Calculated properties

formula & space group & system & theory & ⟨dNN⟩ [angstrom] & separation of the film's two opposite outermost atomic planes [angstrom] & separation of the closest pair of atoms [angstrom] \\
\hline
PdAl & P213 & (001) surface, 7.4 Å film & DFT (PBE) & 2.561 & 5.580 & 2.550 \\